Simulation summary

bare Ru(0001), reaction Mo(cht)(CO)3 → C10H7MoO3* + H* (by C-H scission; Mo(cht)(CO)3 = tricarbonyl(cycloheptatriene)molybdenum), 1.01 nm² cell
functional: optB88-vdW//r2SCAN+rVV10
remark: not checked against measurements; other bonds change too
energy of the adsorbed products relative to the separated reactants, with surface annealing: -3.91 eV